compound; symmetry; system; theory; remark; result; expt.
chalcopyrite AgAlTe2; -; -; r²SCAN; -; dE_g/dT near 300 K (fixed lattice, r2SCAN phonons) -0.222 meV/K; -
Fe2PdAg; P4/nmm; -; r²SCAN; the magnetic order is undecided; magnetization M 0.00 μB/atom; -
Ca3ZrO5; Cmcm; -; r²SCAN; -; magnetization M 0.00 μB/atom; -
Mn4CoGe; Cmmm; -; r²SCAN; -; "calculated density 7.16 g/cm^3; ΔE vs. competing phases 47 meV per atom; E_coh 3.74 eV atom⁻¹; DOS at the Fermi level 0.25 per eV per atom"; -
antifluorite K2O; Fm-3m; -; r²SCAN; -; "calculated density 2.43 g/cm^3; ΔE vs. competing phases -194 meV per atom; E_coh 2.68 eV atom⁻¹"; density = 2.32 g/cm³ (CaF2 type), cohesive energy = 2.73 eV per atom
KBa2RuNb2O9; P-3m1; -; r²SCAN; -; "calculated density 6.28 g/cm^3; ΔE vs. competing phases 2 meV per atom; E_coh 6.04 eV atom⁻¹; DOS at the Fermi level 0.18 per eV per atom"; -
BiAlO3; Cm; -; r2SCAN+rVV10; -; magnetization M 0.00 μB/atom; -
ScAgGa; P6_3/mmc; -; r2SCAN+rVV10; -; E_form -0.45 eV atom⁻¹; -
In4Bi3Sb; P4mm; -; r2SCAN+rVV10; -; "rigidity modulus 17 GPa; Young modulus 44 GPa"; -
Tl3FeI5; Ibam; -; r2SCAN+U+rVV10; -; E_form -0.61 eV atom⁻¹; -
AlRuVO5; P21/c; -; r2SCAN+U; -; V/N 9.7 Å^3/atom; -
PtGaAlO5; P2/c; -; r²SCAN; -; E_form -1.89 eV atom⁻¹; -
HfI2Br; C2/m; gap: HSE06, wavelength: 589, thickness: 500; r2SCAN with independent particles and HSE06's gap, where absorption reaches 1 per μm; by direct transitions alone, 0.26 eV above the indirect gap; photon energy at α = 1 × 10⁴ cm⁻¹ 1.26 eV; -
Bi2CdSe4; R-3m; -; r2SCAN+rVV10; -; V/N 27.2 Å^3/atom; -
LaCo9Si4; I4/mcm; -; GGA-PBEsol; -; incompressibility 213 GPa; -
TiCoPd2; P4/mmm; -; GGA-PBEsol; -; E_form -0.48 eV atom⁻¹; -